DFT results

| Compound | System | Theory | Remark | Segregation energy from a substitutional site in bulk Al3Sc (negative if bound) (most stable site) [eV] |
|---|---|---|---|---|
| Mg-for-Sc substitution at the Σ11 (113) symmetric [11̄0] tilt GB in Al₃Sc (L1_2) | areal solute density 1/1.11 nm⁻² | DFT-PBEsol | not checked against measurements | -0.66 |